Simulation summary

## In3Ga3PAs5 [R3], -1% uniaxial strain along [0001]
DFT (PBEsol) results
energy relative to the unstrained cell: 0.998 meV/atom
uniaxial stress, positive in tension: -1.248 GPa

## ScHfNO2 [I2_12_12_1], +2% biaxial strain in the (001) plane
MACE-MPA-0 (machine-learned potential) results
energy relative to the unstrained cell: 11.91 meV/atom
mean in-plane stress, positive in tension: 7.567 GPa